Computed values

* hydroxylated m-HfO2(001) (7.6 μ-OH per nm²), band of the bend of OH bonded to two Hf (the highest in wavenumber of 3 such; one mode per cell) at the reacting site after the step O-H* + O-MoO2Cl* → (O)2MoO2* + HCl (earlier: MoO2Cl2 binds at O-H and loses Cl as HCl), supercell cross-section 1.1 nm²: DFT (PBEsol) (remark: not checked against measurements; the product may have lower forms; rough, from few k-points) infrared intensity (per cell, summed over both in-plane directions) 140 km/mol
* MgO(111) hydroxylated to 13.1 bridging OH per nm², band of the bend of OH bonded to Hf and three Mg (one mode per cell) at the reacting site after the step O-H* + Hf(NMe2)4 → O-Hf(NMe2)3* + HNMe2, supercell cross-section 0.9 nm²: DFT (PBEsol) (remark: not checked against measurements; the product may have lower forms) infrared intensity (per cell, field normal to the surface) 46 km/mol
* bare platinum (111) substrate, band of the symmetric Mo-Cl stretch of Cl bonded to Mo (one mode per cell) at the reacting site after the step MoO2Cl2 → MoOCl2* + O*, supercell cross-section 1.1 nm²: rev-vdW-DF2 (remark: not checked against measurements; the product may have lower forms) infrared intensity (per cell, field normal to the surface) 18 km/mol
* bare aluminum (111) substrate, band of the rock of CH3 bonded to Si (the 3rd highest in wavenumber of 3 such; one mode per cell) at the reacting site after the step SiMe3(NMe2) → SiMe3* + NMe2*, supercell cross-section 1.1 nm²: r2SCAN+rVV10 (remark: not checked against measurements; the product may have lower forms) infrared intensity (per cell, field normal to the surface) 0.0 km/mol
* otherwise H-covered Si(110), band of the bend of SiH bonded to three Si (4 modes per cell) beside the reacting site before the step SiH2Cl2(g) → SiHCl2* + H* (at two bonded surface atoms (bare Si and bare Si)), 1.3 nm² cell: DFT (PBEsol) (remark: not checked against measurements; rough, from few k-points) infrared intensity (per cell, summed over both in-plane directions) 1100 km/mol
* (101)-oriented alpha-cristobalite SiO2 with 4.9 Q3 Si-OH surface sites per nm², band of the rock of CH3 bonded to Al (mixed with the motion of the slab's own bonds; 3 modes per cell) at the reacting site after the step O-SiMe3* + AlMe3 → O-AlMe2* + SiMe4 (earlier: SiMe3(NMe2) binds at O-H and loses NMe2 as HNMe2), supercell cross-section 1.6 nm²: rev-vdW-DF2 (remark: not checked against measurements; the product may have lower forms; less sure, as it couples to atoms that were held) infrared intensity (per cell, field normal to the surface) 8.9 km/mol
* hydroxylated (0001) surface of α-Al2O3 at a bridging OH coverage of 15.3 nm⁻², band of the O-H stretch of weakly hydrogen-bonded OH bonded to two Al (3 modes per cell) at the reacting site after the step O-H* + HfBr4 → O-HfBr3* + HBr, supercell cross-section 1.4 nm²: rev-vdW-DF2 (remark: not checked against measurements; the product may have lower forms) infrared intensity (per cell, field normal to the surface) 300 km/mol
* bare iridium (111) substrate, band of the Si-Cl stretch of Cl bonded to Ir and Si (mixed with the symmetric Ir-Si stretch of SiH bonded to Cl and two Ir; the higher in wavenumber of 2 such; one mode per cell) at the reacting site before the step SiH2Cl* → SiH2* + Cl* (earlier: SiH2Cl2 dissociates at its bond to Cl), supercell cross-section 1.0 nm²: r2SCAN+rVV10 (remark: not checked against measurements; one H had left the Si atom beforehand, which the equation doesn't show) infrared intensity (per cell, field normal to the surface) 13 km/mol
* bare ruthenium (0001) substrate, band of the antisymmetric Ti-Cl stretch of Cl bonded to Ru and Ti (one mode per cell) at the reacting site before the step TiCl3* → TiCl2* + Cl* (earlier: TiCl4 dissociates at its bond to Cl), supercell cross-section 1.0 nm²: r2SCAN+rVV10 (remark: not checked against measurements) infrared intensity (per cell, field normal to the surface) 0.5 km/mol
* amorphous InGaZnO4 with 6.9 OH per nm², band of the Sn-O stretch of O bonded to Ga, In and Sn (mixed with the In-O stretch of O bonded to Ga, In and Sn; Ga-O stretch of O bonded to Ga, In and Sn; one mode per cell) at the reacting site after the step O-SnMe3* + H2O → O-SnMe2(OH)* + CH4 (earlier: SnMe4 binds at O-H and loses Me as CH4), 1.2 nm² cell: DFT (PBEsol) (remark: not checked against measurements; one small patch, and a learned potential made the glass; another conformer than in r2SCAN+rVV10; the product may have lower forms; rough, from few k-points) infrared intensity (per cell, summed over both in-plane directions) 320 km/mol
* zinc-blende ZnS(110) with 1 ML of H2S (one per surface Zn), one-third dissociated into SH and H, band of the Hf-Cl stretch of Cl bonded to Hf (mixed with the Zn-S stretch of SH bonded to Hf and Zn; one mode per cell) at the reacting site after the step S-H* + HfCl4 → S-HfCl3* + HCl, supercell cross-section 1.2 nm²: r2SCAN+rVV10 (remark: not checked against measurements; the product may have lower forms) infrared intensity (per cell, field normal to the surface) 1.4 km/mol
* Ge(100)-(2×1), with one SH and one H on each dimer, and every SH on the same side of the row, band of the S-H stretch of weakly hydrogen-bonded SH bonded to Ge (mixed with the S-H stretch of SH bonded to Ge; one mode per cell) at the reacting site before the step S-H* + Hf(NMe2)4 → S-Hf(NMe2)3* + HNMe2, 1.3 nm² cell: r2SCAN+rVV10 (remark: not checked against measurements) infrared intensity (per cell, field normal to the surface) 0.5 km/mol
* bare Mo(110), band of the umbrella of CH3 bonded to Mo and Si (mixed with the antisymmetric deformation of CH3 bonded to Mo and Si; 2 modes per cell) at the reacting site before the step F* + SiMe3* → SiMe3F (earlier: SiMe3F dissociates at its bond to F), 1.1 nm² cell: r2SCAN+rVV10 (remark: not checked against measurements) infrared intensity (per cell, field normal to the surface) 2.5 km/mol
* β-Si3N4(10-10) (NH2: 4.5 nm⁻², NH: 4.5 nm⁻²), band of the scissor of NH2 bonded to Si (4 modes per cell) at the reacting site after the step N-H* + HfCl4 → N-HfCl3* + HCl, supercell cross-section 1.3 nm²: rev-vdW-DF2 (remark: not checked against measurements; the product may have lower forms) infrared intensity (per cell, field normal to the surface) 43 km/mol
* bare Rh(111), band of the in-plane vibration of H bonded to three Rh (the higher in wavenumber of 2 such; one mode per cell) at the reacting site before the step Br* + H* → HBr (earlier: HBr dissociates at a bond to H), 1.0 nm² cell: r2SCAN+rVV10 (remark: not checked against measurements) infrared intensity (per cell, field normal to the surface) 0.0 km/mol
* hydroxylated (0001) surface of hexagonal La2O3 with 10.0 OH groups per square nanometer, band of the bend of OH bonded to three La (the 4th highest in wavenumber of 4 such; one mode per cell) at the reacting site after the step O-H* + O-HfCl3* → (O)2HfCl2* + HCl (earlier: HfCl4 binds at O-H and loses Cl as HCl), supercell cross-section 1.2 nm²: r2SCAN+rVV10 (remark: not checked against measurements; one of several forms of this termination; the product may have lower forms; less sure, as it couples to atoms that were held) infrared intensity (per cell, field normal to the surface) 9.4 km/mol